Computed values

- CuAgBr2 in R3m, rhombohedral, -1% [0001] uniaxial strain: GLLB-SC calculated band gap 2.05 eV
- HgZnSTe in Pmm2: GGA-PBE volume 28.0 Å³ per atom
- Sn2SSe3 in P3m1: r²SCAN (remark: doubtful: it includes the strain energy of another functional's geometry) energy of formation -0.45 eV per atom
- VZrTi2N4 in C2/m: r²SCAN mean distance from the V site to its 6 nearest neighbours 2.177 Å